DFT results

Calculations on Ru adatom on free-standing O-doped 1H-WS₂ monolayer (one upper-face S replaced by O) with r2SCAN+rVV10 (remark: this method missed its lab check) yield a binding energy (at its deepest site, against the free atom, positive if bound) of 2.53 eV, an energy relative to the free atom (at the transition state for passing through) of 1.30 eV, an energy relative to bulk Ru (at its deepest site) of 4.14 eV, an energy relative to bulk Ru (at the transition state for passing through) of 7.97 eV, an energy relative to an adatom on the pristine sheet (at its deepest site) of 0.00 eV and an energy relative to an adatom on the pristine sheet (at the transition state for passing through) of 3.82 eV. Calculations on the reaction PhSH → S* + C6H5* + H* (in which further bonds part too; PhSH = benzenethiol) on clean (0001) facet of Ru (simulation cell cross-section 1.01 nm²) with rev-vdW-DF2//r2SCAN+rVV10 (remark: not checked against measurements; other bonds change too) yield a reaction energy (from the separated reactants to the adsorbed products) of -5.07 eV. With TASK, we obtain for an O vacancy near the interface of SiO₂ on polar 4H-SiC surfaces (1.7 Å into amorphous SiO₂ from interface 2 (C face, (000-1), of 4H-SiC), site bonded to 2 Si) (remark: one site in one model; the same calculation in HSE06 missed its lab check) an effective correlation energy U (charge +1) of -0.19 eV, an effective correlation energy U (charge 0) of 1.54 eV and an effective correlation energy U (charge -1) of 1.59 eV. With PBE0-D3(BJ) on r2SCAN+rVV10 geometries, we obtain for one NO molecule in hydrogenated amorphous silicon carbonitride (a-SiCN:H, 21 at.% H, Si₄₆N₃₂C₂₆H₂₈ cell) (deepest energy well in a single cell, centered 2.15 Å from the closest atom of the undisturbed matrix, with a closest contact of 2.45 Å between N and H) (remark: not checked against measurements; the glass is a bond-switching model; bonds of the glass change; the search can miss sites where the gas takes an electron or reacts; for the intact gas, which may also react with the glass) a solution energy (from the free gas, negative if bound) of -0.21 eV. Calculations on the gas-phase dissociative ionization e⁻ + CClI2 → CI2 + Cl⁺ + 2 e⁻ with PBE0-D3(BJ)//ωB97X-D3(BJ) (remark: not checked against measurements) yield a thermochemical threshold energy at 0 K of 16.27 eV. Calculations on thermal Ir ALD on Ir(111) with CpIr(butadiene) as the precursor and NH₃ as the co-reactant (doses: 10 Pa for 2 s then 100 Pa for 10 s, with 5 s purges) with a mean-field microkinetic model on rev-vdW-DF2 (worse than guessing on published processes) (remark: this model missed its lab check; the model has no sink for the precursor's carbon, so any that stays limits growth; no growth of Ir, with solid C favoured; that may be false, as this functional puts deposition too far uphill) yield a net Ir growth per cycle (200 °C) of 0.00 atoms/nm² and a net Ir growth per cycle (300 °C) of 0.00 atoms/nm². Calculations on Cu at the Σ13(431)[-111] symmetric tilt GB in bcc Mo (substituted for Mo, areal solute concentration 0.99 atoms/nm²) with LAK + Landauer transport (remark: the same calculation in r2SCAN missed its lab check on pure metals' clean boundaries; may not be converged) yield a specific resistance added to the clean boundary's of 0.055 fΩ m², a specific resistance of 0.917 fΩ m², a mean electron reflection probability of 51.1 % and a Landauer conductance per area of 0.5574 ×10¹⁵ S/m². Calculations on an In atom (bonded to 5 O; to 6 O without the defect; 2.47 Å from the defect) at an O vacancy holding one H (charge +1; as H on metal; the missing O was bonded to 2 In, 1 Ga and 1 Zn; nearest metals Ga at 1.9 Å, In at 2.4 Å, In at 2.5 Å, Zn at 2.6 Å and In at 3.4 Å) in amorphous indium gallium zinc oxide with an atomic ratio of In:Ga:Zn = 3:1:1 with LAK on r2SCAN geometries (remark: such values missed their lab check, which had only other elements; a learned potential made the glass) yield a quadrupole coupling C_Q of ¹¹⁵In of 137 MHz. Calculations on the gas-phase reaction between AlCl₃ and SiH₂ yielding the insertion product Al(SiH₂Cl)Cl₂ with PW6B95-D3(BJ)//ωB97X-D3(BJ) yield a reaction enthalpy at 298 K of -176.9 kJ/mol. With HSE06-D3(BJ)//r2SCAN+rVV10, we obtain for the reaction PHC(CH3)3* → PC(CH3)3* + H* (decomposition of an adsorbed fragment; the group's H moves to a surface Ge atom that is three or more bonds from its site, and its P atom bonds to a surface Ge atom that is two bonds from its site) at the two atoms of one dimer (Ge-PHC(CH3)3 and Ge-H) on otherwise clean Si(001)-(2×1) with all first-layer atoms being Ge (periodic surface cell, 2.36 nm²) (remark: not checked against measurements) a reaction energy of 0.27 eV. With r2SCAN, we obtain for an In atom (neighbours O at 2.11, 2.14, 2.15 and 2.30 Å; nearest metal Ga at 2.97 Å; 1.7 Å from the defect) with the most spin in its sphere at an O vacancy (charge +1; the missing O was bonded to 2 In and 1 Ga; nearest metals In at 1.7 Å, In at 2.1 Å, Ga at 2.1 Å, Ga at 3.2 Å and Zn at 3.4 Å) in amorphous In-Ga-Zn oxide (In:Ga:Zn = 2:1:2) (remark: a learned potential made the glass; it may ionize in a larger cell; this form is never the stable one in HSE06) a net s spin on the atom (in its PAW sphere) of 0.080 electrons, a net p spin on the atom (in its PAW sphere) of 0.057 electrons and a net d spin on the atom (in its PAW sphere) of 0.009 electrons. With PBEsol ΔSCF on HSE06 geometries, we obtain for an N atom (bonded to 1 H at 1.01 Å and 2 Si at 1.71 to 1.75 Å; 5.1 Å from the defect's centre; 2.9 Å into the amorphous Si3N4 from the interface) at an N vacancy (charge -1; 5.8 Å into the amorphous Si3N4 from the interface) in a stack of SiO₂ film on Si₃N₄ (remark: atoms' shifts narrowly missed their lab check; one small model of the interface) a core-level N 1s binding-energy shift (relative to the same atom without the defect) of -0.16 eV, an initial-state part of the N 1s shift (relative to the same atom without the defect) of -0.14 eV and a final-state (screening) part of the N 1s shift (relative to the same atom without the defect) of -0.02 eV. Calculations on an In atom (bonded to 6 O; 2.55 Å from the defect) at interstitial H (charge +1; as a hydroxyl; nearest metals Ga at 2.3 Å, In at 2.5 Å, Ga at 2.7 Å, Ga at 2.8 Å and In at 3.1 Å) in amorphous In-Ga-O with In:Ga = 1:2 with r2SCAN (remark: not checked against measurements; a learned potential made the glass; without the cell's charged background, about 0.2 eV higher per unit of positive charge; with the core hole its sign may differ) yield an initial-state In 1s binding-energy shift (relative to its element's mean in the defect-free film) of 0.02 eV and an initial-state In 1s binding-energy shift (relative to the same atom without the defect) of 0.23 eV. Calculations on w-ZnO:Ca with Ca at 4.17% of cation sites (fully relaxed, single Zn₄₆Ca₂O₄₈ SQS) with PBEsol (remark: not checked against measurements) yield a longitudinal sound speed along c at open circuit of 6.26 km/s. Calculations on the etch step (*O)3SiF + HF(g) + H2O(g) → (*O)2SiF2 + *OH + H2O(g) (HF breaking the Si-O back bond, with H2O as the proton's relay) on amorphous SiO₂ with an OH coverage of 4.1 nm⁻² (initial first coordination shell of one Si: F at 1.59 Å and O at 1.60, 1.62, 1.63 Å, in-plane cell area 1.45 nm²) with RPBE//r2SCAN+rVV10 (remark: not checked against measurements; a better way to the gas may need less; one patch of a glass that a learned potential made; one site of one small amorphous model; the reference surface relaxed to a lower form; the surface is metastable, as it has a lower form) yield a desorption energy of the gaseous product of 0.23 eV. Calculations on the isolated neutral O–K diatomic system (CM-frame energies, classical scattering off the repulsive wall of the lowest electronic state found) with scalar-relativistic MP2 (remark: not checked against measurements) yield a momentum-transfer cross section (at 100 eV) of 2.08 Å², a momentum-transfer cross section (at 300 eV) of 1.22 Å², a momentum-transfer cross section (at 1000 eV) of 0.547 Å² and a momentum-transfer cross section (at 3000 eV) of 0.216 Å². Calculations on an O atom (bonded to 2 In, 1 Ga and 1 Zn; 2.28 Å from the defect) at an O vacancy holding one H (charge -1; as H on metal; the missing O was bonded to 2 In and 2 Zn; nearest metals Zn at 1.8 Å, Zn at 1.9 Å, In at 2.1 Å, In at 2.5 Å and Zn at 3.6 Å) in amorphous indium gallium zinc oxide with an atomic ratio of In:Ga:Zn = 4:2:3 with LAK on r2SCAN geometries (remark: such values missed their lab check; a learned potential made the glass; it may ionize in a larger cell; metals trap two of the electrons, and in HSE06 such forms are almost never as stable as charge +1) yield a quadrupole coupling C_Q of ¹⁷O of 1.10 MHz. Calculations on the dipolar dissociation (DD) channel e⁻ + CF₃OO → [O₂]⁻ + [CF₃]⁺ + e⁻ (gas phase) (parent molecule: trifluoromethylperoxyl radical) with r2SCAN-D4//ωB97X-D3(BJ) (remark: not checked against measurements) yield a thermochemical threshold energy at 0 K of 10.32 eV. With ωB97M-V//ωB97X-D3(BJ), we obtain for gaseous Ta(NEt2)⁻ (anion of: (diethylamido)tantalum) a ground-state spin multiplicity of 4. Calculations on a Tc-on-Hf substitution in m-HfO$_2$ (total magnetic moment 2 μB for q = -1 and 1 μB for q = -2) with r2SCAN (remark: this method missed its lab check) yield a transition level above valence band (-1/-2) of 4.11 eV and a transition level below conduction band (-1/-2) of 0.48 eV. Calculations on an interstitial arsenic atom (Asᵢ) in rutile O₂Sn (optimal growth conditions for doping, As at 0 eV on a chemical-potential scale where the pure element is 0) with r2SCAN with HSE06 band edges (remark: a lower state may be missing; an unsure finite-size correction; not checked against measurements) yield a formation energy with Fermi level at valence band top (charge +5) of -5.33 eV and a formation energy with Fermi level at valence band top (charge +4) of -3.46 eV. With rev-vdW-DF2, we obtain for *OSiO → *SiO + *O on the Co/Si-terminated CoSi(100) facet (remark: this method missed its lab check) an activation barrier from the adsorbed reactant of 0.89 eV. Calculations on the reaction C3H9OSi* + H* → C3H10OSi at a full inhibitor layer of (dimethylamino)trimethylsilane (bound by SiMe3(NMe2) + H* → SiC3H9* + C2H7N; 3.0 per nm²) on hydroxylated monoclinic ZrO2(-111), with 4.5 bridging OH per nm² (1.33 nm² cell) with r2SCAN+rVV10 yield a Bader charge of the reacting Zr atom at the transition state of 2.68 e and a Bader charge of the reacting H atom at the transition state of 0.64 e. With r2SCAN, we obtain for an O atom (bonded to 2 In and 2 Zn; 3.74 Å from the defect) at interstitial H (charge +1; as a hydroxyl; nearest metals Zn at 2.1 Å, Zn at 2.4 Å, In at 2.6 Å, In at 2.7 Å and Zn at 2.7 Å) in amorphous In-Zn-O with In:Zn = 1:3 (remark: such values missed their lab check; a learned potential made the glass; includes a lasting rearrangement of the glass) a quadrupole coupling C_Q of ¹⁷O of 3.42 MHz and a field-gradient asymmetry η of 0.53. Calculations on magnesium- and zirconium-codoped wurtzite Al₀.₇₅Sc₀.₂₅N, with 4.17% and 4.17% of cation sites occupied, respectively (fully relaxed, single Al₃₂Sc₁₂Zr₂Mg₂N₄₈ SQS) with HSE06 (remark: not checked against measurements) yield a lattice constant a of 3.258 Å and a lattice constant c of 5.003 Å. With HSE06 (relaxed in HSE06) + transition-state theory with r2SCAN prefactors, we obtain for H_i in amorphous InGaZnO₄ with a low mass density of 5.24 g/cm³ (averaged over sites) (remark: a learned potential made the glass; not checked against measurements; in r2SCAN it would probably ionise first at some sites; a larger cell would probably lower r2SCAN's barrier at some sites) a log10 of the lowest-barrier hop's rate per second (charge -1, from H on metal to a hydroxyl, at 100 °C) of -1.4, a log10 of the lowest-barrier hop's rate per second (charge -1, from H on metal to a hydroxyl, at 250 °C) of 2.7 and a log10 of the lowest-barrier hop's rate per second (charge -1, from H on metal to a hydroxyl, at 400 °C) of 5.1. With rev-vdW-DF2 on r2SCAN+rVV10 geometries, we obtain for an isolated Se atom on suspended pristine monolayer h-BN (remark: r2SCAN+rVV10 missed the one such barrier measured; bonds of the sheet break open; partly strain, at r2SCAN+rVV10's lattice constant) an energy relative to the free atom (at the transition state for passing through) of 6.74 eV. With PW6B95-D3(BJ)//ωB97X-D3(BJ), we obtain for the product-side complex on the gas-phase ligand-exchange pathway from InCl₃ + Al(CH₃)₃ to In(CH₃)Cl₂ + Al(CH₃)₂Cl (singlet state) (remark: not checked against measurements) an enthalpy at 298 K relative to the separated reactants of -196.0 kJ/mol. Calculations on AlCl* → Al* + Cl* on Cu(111) with rev-vdW-DF2 yield a Al-Cl distance in the transition state (breaking bond) of 3.06 Å, a magnitude of the transition state's imaginary frequency (rigid slab) of 26 cm-1, a net Bader charge on the adsorbate in the transition state of 0.25 e and a zero-point correction to the forward barrier of -0.03 eV. With r2SCAN, we obtain for Ti_Hf defect near the interface between amorphous HfO₂ and the amorphous SiO₂ beneath it (a-HfO₂ side, 0.4 Å from interface 2, site with 7 O nearest neighbors) (remark: one site in one model; includes a wider rearrangement of the stack; not converged with the cell's size; the same calculation in HSE06 missed its lab check) an effective correlation energy U (charge -2) of -0.18 eV and an effective correlation energy U (charge -3) of 0.70 eV. With PBE0-D3(BJ)//ωB97X-D3(BJ), we obtain for the ligand-exchange pathway from AlH(CH₃)₂ + AlI₃ to Al(CH₃)₂I + AlHI₂ in the gas phase (remark: not checked against measurements) a reaction enthalpy at 298 K of -21.3 kJ/mol. Calculations on the etch step CHF3(g) → CF2 (near the surface, with no covalent bond to it) + F (on 1 Al) + H (on 1 N) (CHF3 breaking its C-F bond) on pristine AlN(10-10) (supercell cross-section 0.93 nm²) with r2SCAN+rVV10 yield a highest occupied level of the slab (before the step, relative to vacuum) of -5.85 eV, a lowest unoccupied level of the slab (before the step, relative to vacuum) of -2.73 eV and a change in the cell's outward dipole (at the transition state, from the surface before the step) of 0.09 e Å.